crystal  system  theory  remark  ΔE_uptake of the ligand [eV]
fluorinated monoclinic HfO2(-111), with 18.3 F per nm²  reaction Hf* + F* + C2H6(g) → Hf(C2H5)* + HF(g) at a top Hf atom (originally bonded to already come out onto the surface, 6.3 Å from its site, and has 6 F), in a rebuilt form of the surface, 1.31 nm² cell  r2SCAN+rVV10  not checked against measurements; the surface has many rebuilt forms, and lower ones may exist; the surface is metastable, as it has a lower form  2.41
α-AlF3(01-12) at its fivefold site  reaction Al* + F* + NH3(g) → Al(NH2)* + HF(g) at a top Al atom (originally bonded to 5 F), 1.92 nm² cell  HSE06-D3(BJ)//r2SCAN+rVV10  not checked against measurements  0.38
pristine (0001) facet of h-La2O3  reaction La* + Hacac(g) → La(acac)* + H* (on O) at a top La atom (originally bonded to 6 O), surface area of 1.20 nm² per cell  r2SCAN+rVV10  not checked against measurements  -1.94
amorphous ZrF4  reaction Zr* + F* + Sn(acac)2(g) → Zr(acac)* + SnF(acac)(g) at a top Zr atom (originally bonded to 6 F), 1.39 nm² cell  r2SCAN+rVV10  not checked against measurements; one site of one small amorphous model  -0.95
bare NiO(100) surface  reaction Ni(Me2amd)* + H(Me2amd)(g) → Ni(Me2amd)2* + H* (on O) (Me2amd = N,N'-dimethylacetamidinate) at a top Ni atom (originally bonded to 5 O), surface area of 1.38 nm² per cell  rev-vdW-DF2//r2SCAN+rVV10  not checked against measurements; crowded by its periodic images  -1.27
fluorinated wurtzite ZnO(10-10), with 11.9 F per nm²  reaction Zn* + F* + Al(CH3)3(g) → Zn(CH3)* + AlF(CH3)2(g) at a top Zn atom (originally bonded to 4 F and 1 O), 1.34 nm² cell  HSE06-D3(BJ)//r2SCAN+rVV10  not checked against measurements; the surface is metastable, as it has a lower form  -0.60
GaF3(01-12) (6-fold coordinated site)  reaction Ga(hfac)* + F* + Hhfac(g) → Ga(hfac)2* + HF(g) at a top Ga atom (originally bonded to 6 F), surface area of 2.01 nm² per cell  RPBE//r2SCAN+rVV10  not checked against measurements; a state may be metastable  1.81
InF3 surface with (01-12) orientation  reaction InI* + F* + SiI4(g) → InI2* + SiFI3(g) at a top In atom (originally bonded to 6 F), surface area of 1.17 nm² per cell  r2SCAN+rVV10  not checked against measurements; a state may be metastable  -0.56
fluorinated α-Al2O3(0001) with 10.2 F/nm²  reaction Al* + F* + SiBr4(g) → AlBr* + SiFBr3(g) at a top Al atom (originally bonded to 3 F and 3 O), rebuilt surface geometry, in-plane cell area 1.37 nm²  r2SCAN+rVV10  not checked against measurements; the starting site has a lower form; the surface has many rebuilt forms, and lower ones may exist  -0.27
amorphous SiO2 with 4.1 F per nm²  reaction Si* + F* + HI(g) → SiI* + HF(g) at a top Si atom (originally bonded to 3 O and 1 F), 1.45 nm² cell  rev-vdW-DF2//r2SCAN+rVV10  not checked against measurements; one patch of a glass that a learned potential made  0.74
GaN(0001), with three F for every four top Ga atoms  reaction Ga(CH3)* + F* + CH4(g) → Ga(CH3)2* + HF(g) at a top Ga atom (originally bonded to 3 N and 3 F), surface area of 1.40 nm² per cell  ωB97M-V//r2SCAN+rVV10  not checked against measurements; a state may be metastable; the polar slab has an unscreened field  3.47
ZnF2 surface with (110) orientation  reaction Zn(hfac)* + F* + Hhfac(g) → Zn(hfac)2* + HF(g) at a top Zn atom (originally bonded to 5 F), surface area of 1.65 nm² per cell  RPBE//r2SCAN+rVV10  not checked against measurements; a state may be metastable  2.05
clean bixbyite In2O3(111)  reaction In* + Hdmae(g) → In(dmae)* + H* (on O) (dmae = 2-dimethylaminoethoxide) at a top In atom (originally bonded to 5 O), surface area of 1.78 nm² per cell  ωB97M-V//r2SCAN+rVV10  not checked against measurements  -2.56
MgF2 surface with (110) orientation  reaction Mg(acac)* + F* + Hacac(g) → Mg(acac)2* + HF(g) at a top Mg atom (originally bonded to 5 F), surface area of 1.58 nm² per cell  RPBE//r2SCAN+rVV10  not checked against measurements; a state may be metastable  1.34
NiF2 surface with (110) orientation  reaction Ni* + F* + HCl(g) → NiCl* + HF(g) at a top Ni atom (originally bonded to 5 F), surface area of 1.20 nm² per cell  rev-vdW-DF2//r2SCAN+rVV10  not checked against measurements; a state may be metastable; its electronic state is in doubt  -0.16
YF3(010)  reaction Y* + F* + Si(CH3)3(OCH3)(g) → Y(OCH3)* + SiF(CH3)3(g) at a top Y atom (originally bonded to 8 F), 1.66 nm² cell  r2SCAN+rVV10  not checked against measurements  -0.03
β-ZrF4 (100) surface  reaction ZrBr* + F* + HBr(g) → ZrBr2* + HF(g) at a top Zr atom (originally bonded to 6 F), surface area of 1.54 nm² per cell  RPBE//r2SCAN+rVV10  not checked against measurements; a state may be metastable  0.72
clean β-Ga2O3(010)  reaction Ga* + Hacac(g) → Ga(acac)* + H* (on O) at a top Ga atom (originally bonded to 3 O), surface area of 1.37 nm² per cell  r2SCAN+rVV10  not checked against measurements; the surface is metastable, as it has a lower form  -3.34
HfF4 surface with (100) orientation  reaction Hf* + F* + Hacnac(g) → Hf(acnac)* + HF(g) (acnac = 4-iminopent-2-en-2-olate) at a top Hf atom (originally bonded to 6 F), surface area of 1.52 nm² per cell  ωB97M-V//r2SCAN+rVV10  not checked against measurements  -1.25
MgCl2 surface with (10-14) orientation  reaction Mg* + Cl* + HNMe2(g) → Mg(NMe2)* + HCl(g) at a top Mg atom (originally bonded to 5 Cl), surface area of 1.56 nm² per cell  HSE06-D3(BJ)//r2SCAN+rVV10  not checked against measurements  1.14
amorphous AlOF  reaction Al(acac)2* + F* + Hacac(g) → Al(acac)3* + HF(g) at a top Al atom (originally bonded to 4 F and 2 O), rebuilt surface geometry, in-plane cell area 1.39 nm²  rev-vdW-DF2//r2SCAN+rVV10  not checked against measurements; a state may be metastable; crowded by its periodic images; one site of one small amorphous model  1.49
MnCl2(10-14)  reaction Mn(CO)* + CO(g) → Mn(CO)2* at a top Mn atom (originally bonded to 5 Cl), 1.58 nm² cell  RPBE//r2SCAN+rVV10  not checked against measurements; a state may be metastable  0.57
clean monoclinic ZrO2(-111) surface  reaction Zr* + CF3COOH(g) → Zr(CF3COO)* + H* (on O) at a top Zr atom (originally bonded to 6 O), surface area of 1.33 nm² per cell  ωB97M-V//r2SCAN+rVV10  not checked against measurements  -3.01
Ir(111) with a single adatom  reaction Ir(hfac)2* + Hhfac(g) → Ir(hfac)3* + 0.5 H2(g) at the added Ir atom (originally bonded to 3 Ir), surface area of 1.59 nm² per cell  rev-vdW-DF2//r2SCAN+rVV10  not checked against measurements  -0.36